Q: What does r²SCAN give for Sr$_{2}$HfGeO$_{6}$ (I4/m, tetragonal)?
A: The electronic part of the relative permittivity (ε$_{el}$) is 4.01, the min ω$_{opt}$(Γ) is 5 cm-1 and the top of the phonon spectrum at Γ with the LO–TO correction applied is 838 cm-1.